DFT results

Within HSE06, a neutral N vacancy (next to 2 In and 4 Sc) in ScInN2 (Pmmm) (24-atom cell) is found to have a calculated largest energy gap near the Fermi level of 1.404 eV and a calculated energy separation between the highest filled and lowest empty states of 0.000 eV.
Within r2SCAN, Zr6N2O (#58) is found to have an atomic volume of 16 Å³/atom.
NiTi2O5 (nickel titanium oxide) (#63) was studied in r2SCAN, where its maximum local spin moment equals 1.653 μ_B.
Within PBE0@PBE, the (11-20) surface of CdZn2Se3 (P3m1) (4.1 Å film) is found to have an ionization energy of 6.9 eV.